bismuth scandium selenide (BiSc3Se6) (space group C2/m)
functional: hybrid DFT (HSE06)
formation energy: -1.5 eV/atom

orthorhombic antimony selenide
functional: rev-vdW-DF2
density: 5.78 g/cm³
energy above competing phases: -37 meV/atom
experiment: density 5.81 g/cm³ (orthorhombic)

yttrium titanium silicide (YTiSi) (space group P4/nmm)
functional: r²SCAN+rVV10
density: 4.44 g/cm³
energy above competing phases: -32 meV/atom
cohesive energy: 5.45 eV/atom
states at Fermi level: 0.40 per eV per atom

magnesium hafnium zirconium nitride (Mg2HfZr3N6) (space group P3m1), (10-14)-oriented surface
functional: DFT (r2SCAN)
surface energy: 1.9 J/m2

Ca3Pd (space group Pnma), (021) surface
functional: DFT (r2SCAN)
surface energy: 0.6 J/m2

LiSi3As3 (space group Cmc21)
functional: r²SCAN+rVV10
volume: 22 Å³/atom

barium gallium oxide (BaGa4O7) (space group C2/c)
functional: DFT (r2SCAN)
volume: 15 Å³/atom

lanthanum monosulfide(21-30) surface (space group P63/mmc)
functional: DFT (r2SCAN)
work function: 2.6 eV
experiment: LaS (phase not stated): work function 4.15 eV (1700 K, thermionic emission)

PbPt4Ge6P6 (space group R-3)
functional: DFT (PBEsol)
volume: 17 Å³/atom

niobium indium silicide (Nb6InSi) (space group Pm-3)
functional: DFT (r2SCAN)
shear modulus: 57 GPa
Young's modulus: 155 GPa

lead tin oxide (PbSn3O8) (space group P2)
functional: r²SCAN+rVV10
theoretical least direct gap: 1.23 eV

barium tellurite (space group R3c)
functional: DFT (r2SCAN)
density: 5.84 g/cm³
energy above competing phases: 44 meV/atom
cohesive energy: 4.62 eV/atom